First-principles data

Cd(Ta) in anosovite-type Ta3N5 (on the 8f site with 6 N neighbours at a mean 2.09 Å) was studied in G₀W₀@r2SCAN + r2SCAN relaxation energies (remark: not converged with the cell's size; not checked against measurements), where its transition level ε(3+/0) measured from the VBM equals 0.85 eV. Within B3LYP-D4/C-PCM with no outer waters, aqueous-phase [Ce(C2H4NO2)2(OH)(H2O)3] (dodecahedral, doublet, ligand bound by 2 amine N and 2 carboxyl O; ligand, in any protonation state: glycinate) is found to have a r(O–H) for the most positive H of 0.970 Å, a zero-point vibrational energy (ZPVE) of 575.5 kJ mol⁻¹ and a CN_Ce of 8. Y_Al near the a-Al2O3/a-InGa3Zn2O8 interface (0.2 Å into the amorphous InGa3Zn2O8 from interface 1, at a site bonded to 5 O, Fermi level at the VBM of amorphous InGa3Zn2O8, against hcp Y and fcc Al) was studied in DFT-HSE06 (remark: one site in one model; a hybrid's energy for a metal is a doubtful reference; not checked against measurements), where its formation energy, charge state 0 equals 0.22 eV. Within DFT-r2SCAN, the (01-12) surface plane of TiSi2 (space group P6222) (C40 structure, 15.3 Å slab, relaxed in the 1×1 cell, cut between atomic planes 0.44 Å apart, with 1 Si per cell outermost on one side and 2 Si per cell on the other, on the side cut with 1 Si per cell outermost, for the Si atom 0.24 Å below the outermost atom) (remark: r2SCAN probably overstates the clean faces' magnetism) is found to have an outward relaxation relative to the bulk-terminated position of 0.31 Å, a magnitude of the lateral shift from the unrelaxed bulk position of 1.66 Å, a q_Bader of -0.55 e and a closest Si–Si separation of 2.322 Å. Co(Al) in AlN (charge 0, spin 2, about Cs symmetry, nucleus: Al with 4 N at 1.89 to 1.90 Å, 3.11 Å from the atom with the most spin, mean of 2 alike) was studied in DD-PBE0 on HSE06 geometries (remark: the sign means little, as η is near 1), where its quadrupole coupling constant CQ(²⁷Al) equals 1.33 MHz. A C atom (bonded to 2 H and 2 C; one of 2 alike) of intact adsorbed BuSH on clean NiSi(010) (Pnma setting, b the shortest axis) (coverage 0.89 per nm²) was studied in RPBE ΔSCF on r2SCAN+rVV10 geometries (remark: its lab check passed, but had no case like this; the thin slab distorts; the surface is metastable, as it has a lower form; at best metastable, as a reacted form is lower; the hole is probably overscreened in this small cell), where its BE(C 1s) relative to the Fermi edge with single-line experimental calibration equals 285.11 eV. The (Be(Ga) + Va(O)) complex in beta-Ga2O3 (on the Ga site with 6 O neighbours at a mean 2.00 Å and the O site with 3 Ga neighbours at a mean 1.87 Å, net spin 1 μB at charge 0 and 0 μB at charge -1, in a metastable form at charge 0) was studied in DFT-r2SCAN (remark: one charge is never the lowest (negative U); this method missed its lab check), where its transition level ε(0/-) measured from the VBM equals 1.51 eV and its transition level ε(0/-) measured down from the CBM equals 1.52 eV. Within DD-RSH-CAM, Co on Ga's site in Ga3AlP4 (space group P-43m) (an ordered alloy) (remark: this method missed its lab check on levels) is found to have a zero-phonon line for electron capture in charge state 0 of 2.15 eV, a lattice relaxation energy for electron capture by the 0 charge state of 0.13 eV, an average vibrational quantum for electron capture by a centre of charge 0 of 35 meV, a S (Huang–Rhys, lower bound) for e⁻ capture at q = 0 of 3.6, a classical energy barrier to non-radiative electron capture by the defect in charge state 0 of 8.03 eV and a peak photon energy emitted if electron capture by the 0 charge state is radiative of 2.02 eV. Within r2SCAN+rVV10, the band of the antisymmetric Mo-Cl stretch of Cl bonded to Mo and Ru (one mode per cell) at the reacting site after the step MoCl4* → MoCl3* + Cl* (earlier: MoCl5 dissociates at its bond to Cl) on pristine Ru(0001) (1.0 nm² cell) (remark: not checked against measurements; the product may have lower forms) is found to have an infrared intensity per cell for polarization perpendicular to the surface of 1.4 km/mol. Within CCSD(T)//ωB97X-D3(BJ), cleavage of the ZrCl3(PH3)–Cl bond in gas-phase ZrCl4(PH3) (remark: not checked against measurements) is found to have an energy required to break the bond at T = 0 K of 4.72 eV. the reaction Mo(CH2CHCH2)4(g) + SiH4(g) → Mo(CH2CHCH2)3(SiH3)(g) + CH3CHCH2(g) was studied in transition-state theory with Eckart tunneling on ωB97M-V//ωB97X-D3(BJ) (remark: not checked against measurements; part of the path wasn't followed, so the barrier may be higher), where its log10 of the high-pressure-limit rate constant (cm³ molecule⁻¹ s⁻¹) at 100 °C equals -27.7, its log10 of the high-pressure-limit rate constant (cm³ molecule⁻¹ s⁻¹) at 200 °C equals -24.5, its log10 of the high-pressure-limit rate constant (cm³ molecule⁻¹ s⁻¹) at 300 °C equals -22.4 and its log10 of the high-pressure-limit rate constant (cm³ molecule⁻¹ s⁻¹) at 400 °C equals -20.9. Within HISS + one-dimensional multiphonon theory with HSE06 coupling, Ag on Zr's site in monoclinic ZrO2 (space group P21/c) (net spin 1 μB at charge 0 and 0 μB at charge -1) (remark: one charge is never the lowest (negative U); the same atoms are lower as another defect; the host also self-traps holes; from an extrapolated curve; near or past the s-wave limit, so it only shows fast capture; such values missed their lab check badly, and real capture can be far faster) is found to have a direct multiphonon hole capture cross-section at 300 K, charge state -1 of 1.5e-14 cm².